First-principles data

r2SCAN + spin-orbit coupling predicts that Ni15 Sc1 Zn4 in No. 123 has an orbital moment per Sc atom (M ∥ c) of -0.002 μB and a scandium orbital moment m_orb for S ∥ a of -0.002 μB.